| crystal | case | theory | remark | result |
|---|---|---|---|---|
| Si_Hf in a stack of (001)-oriented m-HfO₂ between (001)-oriented TaC electrodes | 3.2 Å from the electrode's outer plane at interface 1, in the monoclinic HfO2, at a site bonded to 1 C + 5 O, 7.5×10¹³ per cm² | DFT-PBEsol | one site in one model; the defect moves or rebonds away from this site; includes another atom's leaving its site | number of electrons transferred from the defect to the electrode (Bader) -0.60; charge state of the Si atom by Bader charge partitioning 1.99 e |
| interstitial C in a stack of amorphous Al2O3 between TiN(001) electrodes with 5.2 more O per nm² | 1.9 Å from the electrode's outer plane at interface 1, 8.6×10¹³ per cm² | DFT-HSE06 | one site in one model | number of electrons transferred from the defect to the electrode (Bader) 0.73; charge state of the C atom by Bader charge partitioning 1.05 e |
| N on O's site in a stack of amorphous HfO2 between TiN(001) electrodes | 4.5 Å from the electrode's outer plane at interface 1, in the amorphous HfO2, at a site bonded to 3 Hf, 8.6×10¹³ per cm² | DFT-r2SCAN | one site in one model; the defect moves or rebonds away from this site | number of electrons transferred from the defect to the electrode (Bader) -0.37; charge state of the N atom by Bader charge partitioning -1.70 e; distance from the N atom to its nearest bonded neighbour, Hf 2.040 Å |